According to r2SCANh, Sr8AuSn7O24 (space group P-1, no. 2) has a formation energy of -2.30 eV/atom.
At the r2SCAN meta-GGA level, Ru4ZnSi3 (space group Im-3m, no. 229) shows a formation energy of -0.51 eV/atom.
At the r2SCAN+rVV10 level, Ba6Ge3B4N4 (space group Pm, no. 6) shows a formation energy of -0.94 eV/atom.
According to HSEsol, Sn2Ge9Si2 (space group P222_1, no. 17) has a formation energy of 0.05 eV/atom.